Calculated properties

At the DFT (r2SCAN) level, tetragonal La$_{2}$Mo$_{3}$O$_{12}$ (space group P$\bar{4}$2$_{1}$m) (remark: signs depend on the cell's orientation) shows an electro-optical coefficient r63 of -3.50 pm/V and an electro-optical coefficient r41 of -3.25 pm/V. At the r²SCAN + spin-orbit coupling level, n-type carriers in alpha-SnS (remark: The undoped crystal's own electrons and holes change the coefficient by 10 μV/K or more up to 10¹⁸ per cm³ at 900 K, and the second set's often at heavier doping and lower temperature too. Those values hang on the gap, and on giving electrons and holes the same relaxation time. r2SCAN usually makes a gap too narrow. HSE06 gives these bands a gap of 1.17 eV) shows a Seebeck coefficient at 300 K and a carrier concentration of 1e+18 cm⁻³ of -390 μV/K, a Seebeck coefficient at 300 K and a carrier concentration of 1e+19 cm⁻³ of -200 μV/K, a Seebeck coefficient at 300 K and a carrier concentration of 1e+20 cm⁻³ of -70 μV/K and a Seebeck coefficient at 300 K and a carrier concentration of 1e+21 cm⁻³ of -40 μV/K. According to r²SCAN and r²SCAN+rVV10, orthorhombic BaHgSe$_{2}$ (space group Pmc2$_{1}$) has a largest ω$_{LO}$ among the polar modes of 245 cm^-1. According to r²SCAN+rVV10, monoclinic BaSr$_{2}$CaSe$_{4}$ (space group P2/m) (calculated at 300 K) has a κ$_{L}$ along a in a single 100 nm grain of 3.0 W m-1 K-1, a b-axis lattice thermal conductivity of a single 100 nm grain of 3.5 W m-1 K-1 and a lattice thermal conductivity κ$_{L}$ of an individual 100 nm crystallite along the c axis of 3.0 W m-1 K-1. At the r²SCAN+rVV10 level, CdI2-type HfTe$_{2}$ shows a 298 K rms displacement ⟨u_c²⟩^(1/2) of hafnium atoms of 0.106 Å, a root-mean-square displacement of hafnium perpendicular to the c axis at 298 K of 0.092 Å, a 298 K rms displacement ⟨u_c²⟩^(1/2) of tellurium atoms of 0.093 Å and a root-mean-square displacement of tellurium perpendicular to the c axis at 298 K of 0.088 Å. According to hybrid DFT (HSE06), tetragonal Tb$_{2}$MgGe$_{2}$ (space group P4/mbm) has a S$_{a}$ (undoped, 300 K) of 8 μV/K, a S$_{a}$ (undoped, 600 K) of 15 μV/K, a S$_{a}$ (undoped, 900 K) of 21 μV/K, an undoped c-axis Seebeck coefficient at 300 K of -4 μV/K, an undoped c-axis Seebeck coefficient at 600 K of -8 μV/K and an undoped c-axis Seebeck coefficient at 900 K of -12 μV/K. At the HSE06 + spin-orbit coupling level, hole carriers in cubic KCdF$_{3}$ shows a Seebeck coefficient at 600 K and a carrier concentration of 1e+18 cm⁻³ of 750 μV/K, a Seebeck coefficient at 600 K and a carrier concentration of 1e+19 cm⁻³ of 551 μV/K, a Seebeck coefficient at 600 K and a carrier concentration of 1e+20 cm⁻³ of 353 μV/K and a Seebeck coefficient at 600 K and a carrier concentration of 1e+21 cm⁻³ of 155 μV/K. According to DFT (r2SCAN), rhombohedral Mg$_{2}$TeS (space group R3m) has an ordinary refractive index of 2.129 and a refractive index for polarisation parallel to the c-axis of 2.108. According to r²SCAN+U and HSE06, orthorhombic Nd$_{2}$NiO$_{4}$ (space group Cmce) has an electronic contribution to the dielectric constant of 4.55, a lattice contribution to the permittivity ε$_{latt}$ of 30.6, a n of 2.13, a n$_{max}$ − n$_{min}$ of 0.101, a sub-gap reflectivity R of 0.131 and an α$_{el}$ of 11.9 Å³ per formula unit. According to r²SCAN+U, rhombohedral NiSiF6 (space group R-3, rhombohedral) has a mean Ni on-site force constant of 222 N/m, a mean Si on-site force constant of 617 N/m and a mean F on-site force constant of 198 N/m. At the DFT (r2SCAN) level, orthorhombic BaNb$_{2}$O$_{6}$ (space group Pbam) shows a maximum phonon frequency of 879 cm^-1, a frequency of the highest longitudinal optical (LO) mode at the Γ point of 845 cm^-1, an average phonon frequency ⟨ω⟩ of 343 cm^-1, a Debye temperature from the mean phonon frequency of 658 K, a largest phonon band gap of 0 cm^-1 and a ZPE of 63.8 meV per atom. At the DFT (r2SCAN) level, trigonal KGaPH (space group P3m1) shows a vibrational Helmholtz free energy at 50 K of 74 meV per atom, a vibrational Helmholtz free energy at 100 K of 71 meV per atom, a vibrational Helmholtz free energy at 200 K of 56 meV per atom, a vibrational Helmholtz free energy at 298 K of 33 meV per atom, a vibrational Helmholtz free energy at 600 K of -72 meV per atom and a vibrational Helmholtz free energy at 1000 K of -264 meV per atom.